Calculated properties

At the RPBE//rev-vdW-DF2 level, the surface reaction CH₃C(C)C_ads → CH₃CC_ads + C_ads over Rh(111) (remark: not checked against measurements) shows a reaction energy (each species adsorbed separately) of 0.15 eV. According to r²SCAN, a C-on-N substitution (C_N) in β-Si₃N₄ (charge 0, C3h symmetry, atom: the defect's C, with 3 Si as neighbours) has a single-atom (Einstein) wavenumber (stiffest axis, with all other atoms held) of 906 cm-1, a single-atom (Einstein) wavenumber (middle axis, with all other atoms held) of 906 cm-1 and a single-atom (Einstein) wavenumber (softest axis, with all other atoms held) of 435 cm-1.